Computed values

1. GaBN2 [P-4m2, tetragonal]: r2SCAN (remark: doubtful: the cell and its end members may not have kept one structure) formation energy referenced to the F-43m phases of GaN and BN 349.8 meV per atom